Crystal, Space group, System, Method, Remark, E_vac − E_CBM [eV]
MoSeTe, R3m, "2D form, 1L nanosheet", LDA, doubtful, 4.39